Computed values

Compound & Space group & Theory & Volume per atom [A^3/atom] \\
\hline
KNbS3 & R3m & rSCAN & 23.8 \\
ZrMoSe5 & I4mm & DFT (PBEsol) & 40.1 \\